Simulation summary

## tetragonal PbTiO$_{3}$
HSE06 hybrid DFT results
calculated smallest direct gap: 3.878 eV

## Na$_{2}$Li$_{2}$CaP$_{2}$ [R$\bar{3}$m], -1.6% [1$\bar{1}$00] uniaxial strain
HSE06 hybrid DFT results
calculated smallest direct gap: 1.998 eV

## BiInSe$_{2}$ [R3m], lattice fixed to that of YInSe$_{2}$
HSE06 hybrid DFT results
calculated smallest direct gap: 0.577 eV

## InGa$_{6}$As$_{5}$Sb$_{2}$ [Imm2], pressure: 4.5 GPa
HSE06 hybrid DFT results
calculated smallest direct gap: 0.940 eV

## CsLuO2 [P63/mmc]
HSE06 hybrid DFT results
calculated smallest direct gap: 4.435 eV

## ZnSiO3 [Amm2]
HSE06 hybrid DFT results
calculated smallest direct gap: 4.843 eV

## Na$_{2}$TaBiO$_{6}$ [R3]
DD-r2SCANH results
calculated smallest direct gap: 3.625 eV

## Hg$_{3}$Zn$_{2}$Te$_{5}$ [R3m]
r2SCAN meta-GGA results
remark: doubtful: the gap is so narrow that the bands may be crossed or inverted
calculated smallest direct gap: 0.056 eV